Simulation summary

| Formula | Case | Theory | Remark | Result |
|---|---|---|---|---|
| clean Si0.5Ge0.5(100)-p(2×2) with buckled dimers | surface Si atom (bonded to 2 Ge and Si, and to Mo of the adsorbate; 0.5 Å below the adsorbate-free surface's top heavy atom) beside reacted Mo(CO)6 (split into C5MoO5 (on Ge and Si) and CO (on Si)), surface coverage 0.82 nm⁻² | PBEsol ΔSCF on r²SCAN+rVV10 geometries | its lab check passed, but had no case like this; one random arrangement of the alloy; other products may be lower | core-level Si 2p3/2 binding energy (from the vacuum level of the adsorbate-free surface, calibrated to one measured line) 104.13 eV; core-level Si 2p3/2 binding-energy shift (relative to the substrate's own line) -0.16 eV |
| adsorbate-free β-Si3N4(0001) | surface Si atom (bonded to 3 N, and to C of the adsorbate; 0.1 Å below the adsorbate-free surface's top heavy atom) beside the adsorbed product of the step AlMe2(OiPr) → AlMe(OiPr)* + Me*, surface coverage 0.67 nm⁻² | r²SCAN ΔSCF on r²SCAN+rVV10 geometries | its lab check passed, but had no case like this; the surface is metastable, as it has a lower form; the product may have lower forms | core-level Si 2p3/2 binding energy (from the vacuum level of the adsorbate-free surface, calibrated to one measured line) 106.61 eV; core-level Si 2p3/2 binding-energy shift (relative to the substrate's own line) -0.20 eV; initial-state part of the Si 2p3/2 shift (relative to the substrate's own line) -0.28 eV; final-state (screening) part of the Si 2p3/2 shift (relative to the substrate's own line) 0.08 eV |
| pristine molybdenum (110) substrate | Si atom (bonded to C and 3 Cl) of intact adsorbed SiMeCl3, surface coverage 0.89 nm⁻² | PBEsol ΔSCF on r²SCAN+rVV10 geometries | its lab check passed, but had no case like this; at best metastable, as a reacted form is lower | core-level Si 2p3/2 binding energy (from the Fermi level, calibrated to one measured line) 102.75 eV |
| 4H-SiC(0001), with one H on each top Si atom | surface Si atom (bonded to 3 C, and to F of the adsorbate; level with the adsorbate-free surface's top heavy atom; one of 2 alike) beside reacted ClF3 (split into ClF (with no bond to the surface) and 2 × F (on Si)), coverage 1.02 per nm² | PBEsol ΔSCF on r²SCAN+rVV10 geometries | other products may be lower | core-level Si 2p3/2 binding energy (from the vacuum level of the adsorbate-free surface, calibrated to one measured line) 106.15 eV; core-level Si 2p3/2 binding-energy shift (relative to the substrate's own line) 0.57 eV |
| fluorinated wurtzite ZnO(10-10), with 11.9 F per nm² | Si atom (in C3H9Si; bonded to 3 C, and to F of the surface) of reacted SiMe3Cl (split into C3H9Si (on F) and Cl (on Zn)), coverage 0.75 per nm² | PBEsol ΔSCF on r²SCAN+rVV10 geometries | its lab check passed, but had no case like this; the surface is metastable, as it has a lower form; other products may be lower | core-level Si 2p3/2 binding energy (from the vacuum level of the adsorbate-free surface, calibrated to one measured line) 107.06 eV |
| dried amorphous SiO2 surface with strained, exposed Si and a free OH density of 1.4 nm⁻² | surface Si atom (bonded to 4 O, and to O of the adsorbate; 1.5 Å below the adsorbate-free surface's top heavy atom) beside intact adsorbed O3, surface coverage 0.69 nm⁻² | PBEsol ΔSCF on r²SCAN+rVV10 geometries | its lab check passed, but had no case like this; one small patch, and a learned potential made the glass; the surface is metastable, as it has a lower form; less sure, as electrons probably drifted into a level that the hole pulls down | core-level Si 2p3/2 binding energy (from the vacuum level of the adsorbate-free surface, calibrated to one measured line) 109.15 eV; core-level Si 2p3/2 binding-energy shift (relative to the substrate's own line) 0.58 eV |
| unpassivated Si(111) surface in the 2×2 adatom–rest-atom structure | surface Si atom (bonded to 3 Si, and to Al of the adsorbate; 1.0 Å below the adsorbate-free surface's top heavy atom; one of 2 alike) beside reacted AlMe3 (split into C2H6Al (on Si) and CH3 (on Si)), surface coverage 0.65 nm⁻² | PBEsol ΔSCF on r²SCAN+rVV10 geometries | its lab check passed, but had no case like this; the real surface's full reconstruction is left out; other products may be lower | core-level Si 2p3/2 binding energy (from the vacuum level of the adsorbate-free surface, calibrated to one measured line) 103.65 eV; core-level Si 2p3/2 binding-energy shift (relative to the substrate's own line) -0.58 eV |
| clean Ge(100)-p(2×2) with buckled dimers | Si atom (in C4H12NSi; bonded to 2 H and N, and to Ge of the surface) of the adsorbed product of the step SiH2(NEt2)2 → SiH2(NEt2)* + NEt2*, surface coverage 0.78 nm⁻² | r²SCAN ΔSCF on r²SCAN+rVV10 geometries | its lab check passed, but had no case like this; the product may have lower forms | core-level Si 2p3/2 binding energy (from the vacuum level of the adsorbate-free surface, calibrated to one measured line) 104.94 eV |
| pristine copper (111) substrate | Si atom (bonded to 2 H and 2 C, and to 2 Cu of the surface) of intact adsorbed SiH2Me2, surface coverage 1.14 nm⁻² | PBEsol ΔSCF on r²SCAN+rVV10 geometries | its lab check passed, but had no case like this | core-level Si 2p3/2 binding energy (from the Fermi level, calibrated to one measured line) 100.26 eV |
| bare TiO2 anatase (101) surface | Si atom (in H2ISi; bonded to 2 H and I, and to O of the surface) of reacted SiH2I2 (split into H2ISi (on O and Ti) and I (on Ti)), surface coverage 0.86 nm⁻² | PBEsol ΔSCF on r²SCAN+rVV10 geometries | its lab check passed, but had no case like this; other products may be lower | core-level Si 2p3/2 binding energy (from the vacuum level of the adsorbate-free surface, calibrated to one measured line) 106.91 eV |
| bare (001) surface of C54-TiSi2 | surface Si atom (bonded to Si and 4 Ti, and to Ta of the adsorbate; 0.1 Å below the adsorbate-free surface's top heavy atom; one of 2 alike) beside reacted TaF5 (split into F4Ta (on Si and Ti) and F (on Ti)), surface coverage 0.64 nm⁻² | PBEsol ΔSCF on r²SCAN+rVV10 geometries | its lab check passed, but had no case like this; the thin slab distorts; the surface is metastable, as it has a lower form; other products may be lower | core-level Si 2p3/2 binding energy (from the Fermi level, calibrated to one measured line) 99.11 eV; core-level Si 2p3/2 binding-energy shift (relative to the substrate's own line) -0.05 eV |
| W(110) surface with a 1/2 ML (2×1) oxygen overlayer in threefold sites | Si atom (in C3H9Si; bonded to 3 C, and to O of the surface) of the adsorbed product of the step SiMe3(NMe2) → SiMe3* + NMe2*, surface coverage 0.88 nm⁻² | PBEsol ΔSCF on r²SCAN+rVV10 geometries | its lab check passed, but had no case like this; the product may have lower forms | core-level Si 2p3/2 binding energy (from the Fermi level, calibrated to one measured line) 101.12 eV |
| bare monoclinic HfO2(-111) | Si atom (bonded to 3 H and N, and to O of the surface) of intact adsorbed SiH3(NiPr2), coverage 0.76 per nm² | HSE06 ΔSCF on r²SCAN+rVV10 geometries | its lab check passed, but had no case like this; at best metastable, as a reacted form is lower | core-level Si 2p3/2 binding energy (from the vacuum level of the adsorbate-free surface, calibrated to one measured line) 105.78 eV |
| pristine platinum (111) substrate | Si atom (in C5H16NSi2; bonded to N and 3 C) of reacted SiMe3(NHSiMe3) (split into C5H16NSi2 (on Pt) and CH3 (on Pt)), surface coverage 0.94 nm⁻² | RPBE ΔSCF on r²SCAN+rVV10 geometries | its lab check passed, but had no case like this; other products may be lower | core-level Si 2p3/2 binding energy (from the Fermi level, calibrated to one measured line) 100.48 eV |
| monoclinic ZrO2(-111) hydroxylated to 4.5 bridged OH groups/nm² | Si atom (bonded to O and 3 C) of intact adsorbed SiMe3(OMe), surface coverage 0.75 nm⁻² | HSE06 ΔSCF on r²SCAN+rVV10 geometries | its lab check passed, but had no case like this; a bond of the surface opens | core-level Si 2p3/2 binding energy (from the vacuum level of the adsorbate-free surface, calibrated to one measured line) 106.20 eV |
| clean Cu2O(111) | Si atom (in C8H21N2Si; bonded to H and 2 N, and to O and Cu of the surface) of reacted SiH2(NEt2)2 (split into C8H21N2Si (on Cu and O) and H (on Cu)), surface coverage 0.81 nm⁻² | HSE06 ΔSCF on r²SCAN+rVV10 geometries | its lab check passed, but had no case like this; another termination may be more stable; the surface is metastable, as it has a lower form; includes a rearrangement of the slab; other products may be lower | core-level Si 2p3/2 binding energy (from the vacuum level of the adsorbate-free surface, calibrated to one measured line) 106.99 eV |
| (3OH + H2O)/AlN(0001) with one adsorbate on each top-layer Al | Si atom (bonded to 2 H and 2 Cl, and to O of the surface) of intact adsorbed SiH2Cl2, surface coverage 1.00 nm⁻² | PBEsol ΔSCF on r²SCAN+rVV10 geometries | its lab check passed, but had no case like this; the slab has an unscreened polarization field; the surface is metastable, as it has a lower form; the slab's own field lowers the top's lines by roughly 0.55 eV against the substrate's; at best metastable, as a reacted form is lower; a bond of the surface opens | core-level Si 2p3/2 binding energy (from the vacuum level of the adsorbate-free surface, calibrated to one measured line) 106.24 eV |
| clean NiSi(010) (Pnma setting, b the shortest axis) | Si atom (bonded to O and 3 C) of intact adsorbed SiMe3(OH), surface coverage 0.89 nm⁻² | RPBE ΔSCF on r²SCAN+rVV10 geometries | its lab check passed, but had no case like this; the thin slab distorts; the surface is metastable, as it has a lower form; the hole is probably overscreened in this small cell | core-level Si 2p3/2 binding energy (from the Fermi level, calibrated to one measured line) 101.98 eV; core-level Si 2p3/2 binding-energy shift (relative to the substrate's own line) 2.31 eV |
| pristine cobalt (0001) substrate | Si atom (in C5H16NSi2; bonded to N and 3 C) of reacted SiMe3(NHSiMe3) (split into C5H16NSi2 (on Co) and CH3 (on Co)), surface coverage 0.68 nm⁻² | RPBE ΔSCF on r²SCAN+rVV10 geometries | its lab check passed, but had no case like this; other products may be lower | core-level Si 2p3/2 binding energy (from the Fermi level, calibrated to one measured line) 100.68 eV |
| clean MgO(100) | Si atom (in Cl3Si; bonded to 3 Cl, and to Mg of the surface) of the adsorbed product of the step Si2Cl6 → SiCl3* + SiCl3* (SiCl3 = trichlorosilyl), surface coverage 0.71 nm⁻² | PBEsol ΔSCF on r²SCAN+rVV10 geometries | its lab check passed, but had no case like this; the product may have lower forms | core-level Si 2p3/2 binding energy (from the vacuum level of the adsorbate-free surface, calibrated to one measured line) 105.72 eV |
| Si-terminated bare CoSi2(111) surface (outermost trilayer Si-Co-Si) | surface Si atom (bonded to 4 Co and 2 Si, and to Nb of the adsorbate; 1.6 Å below the adsorbate-free surface's top heavy atom) beside reacted NbCl5 (split into Cl3Nb (on Co and Si) and 2 × Cl (on Si)), surface coverage 0.91 nm⁻² | RPBE ΔSCF on r²SCAN+rVV10 geometries | its lab check passed, but had no case like this; other products may be lower | core-level Si 2p3/2 binding energy (from the Fermi level, calibrated to one measured line) 99.43 eV; core-level Si 2p3/2 binding-energy shift (relative to the substrate's own line) -0.07 eV |